When Zrᵢ in triclinic Zr₂ON₂ (#1) is calculated with r2SCAN with HSE06 band edges (remark: further charges may be stable), the no. of unpaired electrons for defect charge +4 is 0.00, the no. of unpaired electrons for defect charge +3 is 1, the no. of unpaired electrons for defect charge +2 is 0.00, the no. of unpaired electrons for defect charge +1 is 1 and the no. of unpaired electrons for defect charge 0 is 0.00.
When Ti_Al in tetragonal AgAlSiSe₄ (#82) is calculated with r2SCAN+rVV10 with HSE06 band edges, the no. of unpaired electrons for defect charge +1 is 0.00, the no. of unpaired electrons for defect charge 0 is 1 and the no. of unpaired electrons for defect charge -1 is 2.
We ran r2SCAN with HSE06 band edges on V_P in tetragonal ZnIn₂SnP₄ (#121) and found that its no. of unpaired electrons for defect charge +1 is 0.00, its no. of unpaired electrons for defect charge 0 is 1 and its no. of unpaired electrons for defect charge -1 is 0.00.
When V_B in monoclinic NaPbB₅O₉ (#14) (Wyckoff position 4e at (0.41, 0.56, 0.13)) is calculated with r2SCAN with HSE06 band edges, the no. of unpaired electrons for defect charge +2 is 1, the no. of unpaired electrons for defect charge +1 is 0.00, the no. of unpaired electrons for defect charge 0 is 1, the no. of unpaired electrons for defect charge -1 is 0.00 and the no. of unpaired electrons for defect charge -3 is 0.00.
We ran r2SCAN with HSE06 band edges on Tiᵢ in geikielite (magnesium titanium trioxide) (#148) (remark: further charges may be stable) and found that its no. of unpaired electrons for defect charge +4 is 0.00, its no. of unpaired electrons for defect charge +3 is 1, its no. of unpaired electrons for defect charge +2 is 0.00, its no. of unpaired electrons for defect charge +1 is 1 and its no. of unpaired electrons for defect charge 0 is 2.
When K on Ba's site in BaBi2O4 (C2/m) is calculated with r2SCAN+rVV10 with HSE06 band edges (remark: further charges may be stable), the no. of unpaired electrons for defect charge 0 is 1 and the no. of unpaired electrons for defect charge -1 is 0.00.
We ran r2SCAN+rVV10 with HSE06 band edges on Si_Ga in orthorhombic YGaS₃ (#40) (remark: further charges may be stable) and found that its no. of unpaired electrons for defect charge +1 is 0.00 and its no. of unpaired electrons for defect charge 0 is 1.
We ran r2SCAN with HSE06 band edges on V_Zn in stannite CZGeS (#121) (remark: further charges may be stable) and found that its no. of unpaired electrons for defect charge -1 is 1 and its no. of unpaired electrons for defect charge -2 is 0.00.
We ran r2SCAN with HSE06 band edges on V_Pb in tetragonal lead(II) tellurite (#76) (remark: further charges may be stable) and found that its no. of unpaired electrons for defect charge +3 is 1, its no. of unpaired electrons for defect charge +2 is 2 and its no. of unpaired electrons for defect charge -2 is 0.00.
When La_Li in ferroelectric lithium metatantalate is calculated with r2SCAN with HSE06 band edges (remark: further charges may be stable), the no. of unpaired electrons for defect charge +2 is 0.00 and the no. of unpaired electrons for defect charge +1 is 1.
When N_O in stibioclaudetite (SbAsO₃) (Wyckoff position 4e at (0.35, 0.64, 0.45)) is calculated with r2SCAN+rVV10 with HSE06 band edges (remark: further charges may be stable), the no. of unpaired electrons for defect charge +3 is 0.00, the no. of unpaired electrons for defect charge +1 is 0.00, the no. of unpaired electrons for defect charge 0 is 1 and the no. of unpaired electrons for defect charge -1 is 0.00.
When C_N in monoclinic ScGa₃N₄ (#8) (Wyckoff position 2a (0.31, 0, 0.3)) is calculated with r2SCAN with HSE06 band edges, the no. of unpaired electrons for defect charge +3 is 0.00, the no. of unpaired electrons for defect charge 0 is 1 and the no. of unpaired electrons for defect charge -1 is 0.00.
We ran r2SCAN with HSE06 band edges on interstitial Al in AlVO4 (P-1) and found that its no. of unpaired electrons for defect charge +3 is 0.00, its no. of unpaired electrons for defect charge +2 is 1, its no. of unpaired electrons for defect charge +1 is 2 and its no. of unpaired electrons for defect charge 0 is 1.
When N_O in orthorhombic strontium zincate (#62) (Wyckoff site 4c, atomic coordinates 0.26, 0.25, 0.46) is calculated with r2SCAN with HSE06 band edges, the no. of unpaired electrons for defect charge +1 is 2, the no. of unpaired electrons for defect charge 0 is 1 and the no. of unpaired electrons for defect charge -1 is 0.00.
We ran r2SCAN with HSE06 band edges on V_Sc in monoclinic Sr₂ScSbO₆ (remark: further charges may be stable) and found that its no. of unpaired electrons for defect charge +3 is 0.00, its no. of unpaired electrons for defect charge +1 is 0.00, its no. of unpaired electrons for defect charge -2 is 1 and its no. of unpaired electrons for defect charge -3 is 0.00.
When Mg_Ba in monoclinic BaMg₃TiN₄ (#8) is calculated with r2SCAN with HSE06 band edges, the no. of unpaired electrons for defect charge 0 is 0.00 and the no. of unpaired electrons for defect charge -1 is 1.
When N on O's site in SrGeTeO6 (P312) is calculated with r2SCAN with HSE06 band edges, the no. of unpaired electrons for defect charge +3 is 0.00, the no. of unpaired electrons for defect charge +2 is 1, the no. of unpaired electrons for defect charge +1 is 0.00, the no. of unpaired electrons for defect charge 0 is 1 and the no. of unpaired electrons for defect charge -1 is 0.00.
When B_Si in 15R-carborundum (#160) (Wyckoff position 3a (0, 0, 0.53)) is calculated with r2SCAN with HSE06 band edges (remark: further charges may be stable), the no. of unpaired electrons for defect charge 0 is 1 and the no. of unpaired electrons for defect charge -1 is 0.00.
When Nb_Zn in trigonal barium zinc niobium oxide (#164) is calculated with r2SCAN with HSE06 band edges (remark: further charges may be stable), the no. of unpaired electrons for defect charge +3 is 0.00 and the no. of unpaired electrons for defect charge 0 is 3.
When W_Ta in rhombohedral Li₈TaNb₇O₂₄ (#146) is calculated with r2SCAN with HSE06 band edges (remark: further charges may be stable), the no. of unpaired electrons for defect charge +1 is 0.00, the no. of unpaired electrons for defect charge 0 is 1 and the no. of unpaired electrons for defect charge -1 is 2.
When Pb vacancy in PbZrO4 (I41/a) is calculated with r2SCAN with HSE06 band edges, the no. of unpaired electrons for defect charge -4 is 0.00.
We ran r2SCAN with HSE06 band edges on Eu on Zn's site in ZnTaO3F (P-1) and found that its no. of unpaired electrons for defect charge +2 is 5, its no. of unpaired electrons for defect charge +1 is 6 and its no. of unpaired electrons for defect charge 0 is 7.
When Yᵢ in tetragonal yttrium oxide fluoride (#129) is calculated with r2SCAN with HSE06 band edges, the no. of unpaired electrons for defect charge +3 is 0.00, the no. of unpaired electrons for defect charge +2 is 1, the no. of unpaired electrons for defect charge +1 is 2, the no. of unpaired electrons for defect charge 0 is 1 and the no. of unpaired electrons for defect charge -1 is 0.00.
When Cr on Li's site in LiAlGe (F-43m) is calculated with r2SCAN with HSE06 band edges (remark: further charges may be stable), the no. of unpaired electrons for defect charge 0 is 5.
We ran r2SCAN with HSE06 band edges on F_O in monoclinic Na₂Ga₂GeO₆ (#12) (crystallographic position 8j, x/a = 0.22, y/b = 0.16, z/c = 0.69) (remark: further charges may be stable) and found that its no. of unpaired electrons for defect charge +1 is 0.00 and its no. of unpaired electrons for defect charge 0 is 1.
We ran r2SCAN+rVV10 with HSE06 band edges on Al_Si in monoclinic Ag₂CdSiTe₂Se₂ (#5) and found that its no. of unpaired electrons for defect charge 0 is 1 and its no. of unpaired electrons for defect charge -1 is 0.00.
We ran r2SCAN with HSE06 band edges on Fe_Ta in hexagonal Sr₃Ta₆Si₄O₂₆ (#189) (remark: further charges may be stable) and found that its no. of unpaired electrons for defect charge +2 is 5, its no. of unpaired electrons for defect charge 0 is 3, its no. of unpaired electrons for defect charge -1 is 4, its no. of unpaired electrons for defect charge -2 is 5 and its no. of unpaired electrons for defect charge -3 is 4.
When W_Zr in monoclinic Fr₂ZrW₃O₁₂ (#5) is calculated with r2SCAN with HSE06 band edges (remark: further charges may be stable), the no. of unpaired electrons for defect charge +2 is 0.00 and the no. of unpaired electrons for defect charge +1 is 1.
When P_N in beta-trigermanium tetranitride (6h position, fractional coordinates 0.33, 0.3, 0.25) is calculated with r2SCAN with HSE06 band edges, the no. of unpaired electrons for defect charge +2 is 0.00, the no. of unpaired electrons for defect charge +1 is 1 and the no. of unpaired electrons for defect charge 0 is 0.00.
When Sb_Pb in cubic calcium hexafluoroplumbate(IV) (#225) is calculated with r2SCAN with HSE06 band edges (remark: further charges may be stable), the no. of unpaired electrons for defect charge +1 is 0.00 and the no. of unpaired electrons for defect charge 0 is 1.
When V_Sn in monoclinic SnGeS₃ (#14) is calculated with r2SCAN+rVV10 with HSE06 band edges (remark: further charges may be stable), the no. of unpaired electrons for defect charge +2 is 0.00, the no. of unpaired electrons for defect charge 0 is 0.00, the no. of unpaired electrons for defect charge -1 is 1 and the no. of unpaired electrons for defect charge -2 is 0.00.
We ran r2SCAN+rVV10 with HSE06 band edges on Mn on W's site in W2MoSe2S4 (P-6m2) and found that its no. of unpaired electrons for defect charge +1 is 0.00, its no. of unpaired electrons for defect charge 0 is 1 and its no. of unpaired electrons for defect charge -1 is 2.